Simulation summary

Na4MnOF4 (R3m) by r²SCAN -> net magnetic moment 0.00 μB per atom
AuPd2RbO4 (I4/mmm), spin-paired calculation by r²SCAN -> volume 15.0 Å³ per atom